Simulation summary

| formula | space group | system | method | remark | result |
|---|---|---|---|---|---|
| dissociative electron attachment to gas-phase SnH3I yielding SnH2I⁻ + H | - | - | B2GP-PLYP-D3(BJ)//ωB97X-D3(BJ) | not checked against measurements | thermochemical onset at 0 K 0.35 eV |
| RuAl (ruthenium aluminide) | Pm-3m, no. 221 | aluminum self-interstitial (Al(i)), forcing a single Ru atom off its regular site | PBEsol + dilute-defect thermodynamics | not checked against measurements; may not be converged with the cell's size; may depend on the cell's size | E_f,eff (low T, stoichiometric composition) 5.77 eV |
| isolated Ru⁰–In⁰ atom pair | - | lowest unrestricted SCF solution located | scalar-relativistic Hartree-Fock | unlike r2SCAN's | net unpaired electron count at an internuclear distance of 1.5 Å 3; net unpaired electron count at an internuclear distance of 1.6 Å 3 |
| electron-impact production of Br⁺ from gaseous LiBr with neutral Li and 2 free electrons in the final state | - | - | r2SCAN-D4//ωB97X-D3(BJ) | not checked against measurements | thermochemical onset at 0 K 15.99 eV |
| wurtzite ZnO | P63mc | C on O's site | DD-RSH-CAM | the host's gap may be too wide | E(0/-) - E_VBM 3.36 eV; E_CBM - E(0/-) 0.58 eV |
| ligand exchange between [MoO3(C2H3O2)(H2O)]⁻ and C2H4O2 yielding [MoO3(C2H3O2)(C2H4O2)]⁻ and H2O in aqueous solution | - | ligand, in any protonation state: acetate | PBE0-D3(BJ)/SMD//B3LYP-D4 with 12 explicit outer waters | not checked against measurements, and ωB97M-V/SMD's mean absolute error on binding constants is 1.8 log units | decimal logarithm of the equilibrium constant K at 25 °C -0.4 |
| amorphous HfO2 with 6.7 OH per nm² | - | reaction O-[C5H13O2Si]* + Hf(OtBu)4 → O-Hf(OtBu)3* + [C5H13O2Si]OtBu* (Hf(OtBu)4 = tetrakis(tert-butoxo)hafnium) at a full inhibitor layer of trimethoxy(propyl)silane (bound by Si(nPr)(OMe)3 + H* → SiC5H13O2* + CH4O; 2.5 per nm²), less one molecule per cell,, 1.19 nm² cell | ωB97M-V//r2SCAN+rVV10 | not checked against measurements; an unconfirmed saddle; one patch of a glass that a learned potential made | saddle-point energy relative to the isolated reactants 0.11 eV |
| the reaction cyclo[C(CH3)(O)CHCHCHCH]* → (MeCp)* + O* on Ru(0001) | - | - | optB88-vdW//rev-vdW-DF2 | not checked against measurements | ΔE_rxn (species adsorbed separately) -1.40 eV |
| reduced-density amorphous InGaZnO4 (ρ = 5.24 g cm⁻³) | - | Zn atom (bonded to 3 O; 3.66 Å from the defect) at interstitial H (charge -1; as H on metal; nearest metals In at 1.7 Å, Ga at 3.1 Å, Ga at 3.5 Å, Zn at 3.7 Å and Ga at 3.7 Å) | r²SCAN | not checked against measurements; a learned potential made the glass; usually not the lowest form at this charge; without the cell's charged background, about 0.2 eV higher per unit of positive charge; with the core hole its sign may differ | Zn 1s binding energy shift in the initial-state approximation, relative to the Zn mean in the pristine film 0.70 eV; change in the atom's initial-state Zn 1s binding energy on introducing the defect -0.10 eV |
| gas-phase dissociation Ir(dmae) → Ir + dmae | - | dmae: 2-dimethylaminoethoxo | PBE0-D3(BJ)//ωB97X-D3(BJ) | not checked against measurements | bond dissociation energy (BDE) at 0 K 3.12 eV |
| Zn-Ge co-doped wurtzite GaN with 8.33% Zn and 8.33% Ge on the cation sites | - | stress-free, Ga40Zn4Ge4N48 SQS supercell, one configuration, monodomain | r2SCAN+rVV10 | - | piezoelectric tensor component e33 at fixed internal coordinates -0.86 C/m2; internal-relaxation part of the piezoelectric stress coefficient e33 1.61 C/m2; C33 (clamped-ion) 460 GPa |
| Zn adatom on porous free-standing graphene lacking one six-atom ring, the 6 dangling-bond edge atoms each capped by one H | - | - | rev-vdW-DF2 on r2SCAN+rVV10 geometries | not checked against measurements | out-of-plane migration barrier through the layer from the landing site 1.99 eV |
| Si4O5N2/Si(001) | - | Si dangling bond (backed by three Si, a centre of the Pb family) near the interface, 0.9 Å from interface 1 on the Si side | HISS | one site in one model; one charge is only metastable; the same calculation in HSE06 failed its lab check | ε(+1/0) − E_VBM, Si -0.07 eV; ε(0/-1) − E_VBM, Si 1.42 eV |
| gas-phase reaction W(OMe)6 + NH3 → W(NH2)(OMe)5 + MeOH | - | - | transition-state theory on r2SCAN-D4//PBE0-D3(BJ) | not checked against measurements; the barrier from the reactants' complex may be much higher | log10(k_obs/s⁻¹) under pseudo-first-order conditions, 100 Pa co-reactant, 200 °C -8.4; log10(k_obs/s⁻¹) under pseudo-first-order conditions, 100 Pa co-reactant, 300 °C -6.7; log10(k_obs/s⁻¹) under pseudo-first-order conditions, 100 Pa co-reactant, 400 °C -5.4 |
| alpha-quartz silica | P3_221, no. 154 | substitutional mercury on the silicon site (HgSi), spin magnetic moments of 1 and 0 μB in charge states +1 and 0, respectively | HSE | it has rearranged away from the named sites; the same atoms are lower as another defect; such values missed their lab check | emission linewidth at 0 K for electron capture by the +1 charge state 0.61 eV |
| a-GaZnO (Ga:Zn = 1:2) | - | Zn atom (bonded to 4 O; 3.74 Å from the defect) at interstitial H (charge +1; as a hydroxyl; nearest metals Zn at 2.5 Å, Zn at 2.7 Å, Zn at 2.8 Å, Ga at 2.8 Å and Ga at 3.1 Å) | r²SCAN | such values missed their lab check; a learned potential made the glass; includes a lasting rearrangement of the glass | zinc-67 quadrupolar coupling C_Q 22.4 MHz; quadrupolar asymmetry parameter ηQ 0.24 |